First-principles data

According to r2SCAN+rVV10 with HSE06 band edges, an orthorhombic Bi$_{2}$Al$_{4}$O$_{9}$ (010)/hexagonal WS$_{2}$ (0001) stack has a valence offset (film less substrate) of -1.00 eV and a conduction offset (film less substrate) of 1.36 eV.
At the r2SCAN+rVV10 with HSE06 band edges level, a cubic Na$_{3}$OCl (100)/cubic AgSbF$_{6}$ (100) stack shows a valence offset (film less substrate) of 2.47 eV and a conduction offset (film less substrate) of 2.80 eV.
At the r2SCAN+rVV10 with HSE06 band edges level, a monoclinic Ba$_{2}$TiO$_{4}$ (10-1)/monoclinic ZrSe$_{3}$ (001) stack shows a valence offset (film less substrate) of -0.59 eV and a conduction offset (film less substrate) of 4.23 eV.
According to hybrid DFT (HSE06), a tetragonal AlGaAs$_{2}$ (100) [zincblende (110)]/tetragonal ZnGeAs$_{2}$ (110) stack (remark: not checked against measurements) has a valence offset (film less substrate) of -0.34 eV and a conduction offset (film less substrate) of 0.38 eV.
At the r2SCAN+rVV10 with HSE06 band edges level, P-3m1 HfS2(0001) on C2/c Nb2O5(001) shows a valence offset (film less substrate) of 2.22 eV and a conduction offset (film less substrate) of -0.04 eV.
At the r2SCAN+rVV10 with HSE06 band edges level, a cubic Y$_{2}$Ti$_{2}$O$_{7}$ (110)/orthorhombic GeS (001) stack shows a valence offset (film less substrate) of -3.58 eV and a conduction offset (film less substrate) of -0.77 eV.
At the r2SCAN+rVV10 with HSE06 band edges level, a cubic NaCl (110)/orthorhombic Ba$_{2}$ZnAs$_{2}$ (010) stack shows a valence offset (film less substrate) of -4.48 eV and a conduction offset (film less substrate) of 1.09 eV.
At the r2SCAN+rVV10 with HSE06 band edges level, an orthorhombic Ag$_{2}$BaSnS$_{4}$ (100)/rhombohedral KPrS$_{2}$ (0001) stack (remark: 4f levels left out) shows a valence offset (film less substrate) of -0.81 eV and a conduction offset (film less substrate) of -2.57 eV.